Simulation summary

Crystal  Symmetry  Case  Method  Remark  Ionization potential [eV]
trigonal SnSSe  P3m1  ultrathin sheet, 5-layer  HSEsol  doubtful  6.77
PbSiAs2  R3m  sheet, 1 layer  optB86b-vdW  doubtful  3.94
lithium thiogallate  -  (11-20) slab, around 8 Å in thickness, indices relative to the ordered structure's axes, outermost S exchanged for O  GGA-PBEsol  -  5.77
monoclinic MgPb3I8  P2/m  ultrathin sheet, 1 layer thick  HSE06@PBE  -  6.62
tetragonal KMgBi  P4/nmm  (100) facet, 12.2 Å thick film  r²SCAN  -  3.66
BiSbSe3  Cc  (010) surface, 7.5 Å film  GGA-PBE  -  4.83
rhombohedral Bi2SSe2  R-3m  ultrathin sheet, 2-layer  r²SCAN+rVV10  -  5.82
rhombohedral CuNbO3  R-3c  (11-20) facet, 7.7 Å thick film  AM05  -  5.44
rhombohedral ordered In0.5Ga0.5Se  R3m  ultrathin sheet, 4-layer  PBEsol+D3(BJ)  doubtful  5.61
Hf2ZrSe6  C2/m  sheet, 1 layer  HSE06@PBE  -  5.91
monoclinic ordered Si0.5Ge0.5O2  P21  (100) facet, 4.4 Å thick film  GGA-PBE  -  8.33
ordered GeSe0.5S0.5  -  ultrathin sheet  WC  -  4.54